Computed values

compound  symmetry  system  functional  result
trigonal Co5Pd  P-3m1, trigonal  (10-10) face, 8.8 Å film  DFT-PBEsol  electronic density of states near the Fermi level (within about 0.2 eV) 1.104 states/eV per atom; spin polarisation in the vicinity of the Fermi level -71.55 %; largest local spin magnetic moment μ_spin 1.961 μ_B
cubic V2Si2O7  Fd-3m, cubic  -  r²SCAN+rVV10  largest local spin magnetic moment μ_spin 1.565 μ_B
monoclinic CsZnAs  C2/m, monoclinic  -  DFT-r2SCAN  computed lowest direct band-gap energy E_dir 1.403 eV
Pb4O2SBr2  C2/m  sheet, 1 layer  HSE12+SOC  computed bandgap energy 2.5 eV